formula & space group & system & method & remark & result \\
\hline
orthorhombic Li2CuVO4 & No. 31 & - & r2SCAN & - & formation enthalpy -2.16 eV per atom \\
orthorhombic Cs2Pd3S4 & No. 69 & - & PBEsol & - & formation enthalpy -0.81 eV per atom \\
tetragonal Cu2GaAlTe4 & No. 82 & - & r2SCAN+rVV10 & - & total magnetic moment per atom 0.00 μB/atom \\
trigonal Ni2In2Al & No. 164 & - & PBEsol & - & formation enthalpy -0.33 eV per atom \\
Si3C3H4 & Imm2 & - & r2SCANh & - & total magnetic moment per atom 0.00 μB/atom \\
tetragonal HfNi2Pt & No. 123 & - & r2SCAN & - & total magnetic moment per atom 0.00 μB/atom \\
orthorhombic BaLuYSn2Se(001) & No. 59 & - & LDA & - & electron work function 1.80 eV \\
orthorhombic CaIn2Se4 & No. 66 & - & HSE06+D3 & - & calculated band gap 2.43 eV \\
cubic antiperovskite Ba3SbN & Pm-3m & - & r2SCAN & - & calculated minimum direct band gap 0.10 eV \\
tetragonal LuIr2Ge2(100) & No. 129 & - & r2SCAN & - & E_surf 1.47 J m⁻² \\
Zr4In2GaN2 & P3m1 & - & r2SCAN & - & formation enthalpy -1.09 eV per atom \\
monoclinic Ca3Sc8ThO16 & No. 6 & neutral vacancy on the O sublattice (VO) & r2SCAN & - & net magnetic moment of the vacancy supercell relative to the pristine supercell 1.47 μ_B \\
rhombohedral LiBeVO4(10-10) & No. 146 & - & r2SCAN & - & E_surf 0.81 J m⁻² \\
monoclinic (N2O)(CF4)2(PF5)5 & No. 8 & - & r2SCAN & - & electronic contribution to the dielectric constant from r2SCAN 1.74 \\
PbLa2O4 & Fd-3m & - & r2SCAN & - & total magnetic moment per atom 0.00 μB/atom \\
tetragonal Pt3Si(115) & No. 129 & - & r2SCAN & on (115), O next to Si, H to Pt & kinetic barrier to dissociative adsorption of H2O gas with the r2SCAN meta-GGA 0.08 eV; kinetic barrier to dissociation of surface-bound H2O with the r2SCAN meta-GGA 0.49 eV; r2SCAN transition-state energy for H2O dissociation 0.08 eV; final-state energy for H2O dissociation onto adjacent sites (r2SCAN) -0.82 eV \\
cubic BaCuAl(201) & No. 198 & - & r2SCAN & - & electron work function 2.87 eV \\
tetragonal Ba2LuZrHO5 & No. 107 & - & r2SCAN & - & formation enthalpy -3.13 eV per atom \\
trigonal NiPt2Sn6(01-11) & No. 164 & - & RPBE & - & E_ad of C using RPBE 4.01 eV; CH3 adsorption energy using the revised PBE functional of Hammer, Hansen and Nørskov 0.85 eV; E_ads(C) − E_ads(CH3) (RPBE) 3.16 eV \\
monoclinic Zr7Sn16TcO47F & No. 8 & - & PBE0 & - & formation enthalpy -2.15 eV per atom \\
orthorhombic K2Nb2MoO6 & No. 38 & - & HSE06 & - & calculated band gap 1.82 eV \\
tetragonal AgScHfSe4 & No. 91 & - & HSE06 & - & calculated band gap 1.31 eV \\
GdSn23O47F & Amm2 & - & r2SCAN & the magnetic order is undecided & total magnetic moment per atom 0.10 μB/atom \\
orthorhombic Rb2ZnSnO4 & No. 29 & - & HSE06 & - & calculated band gap 3.70 eV \\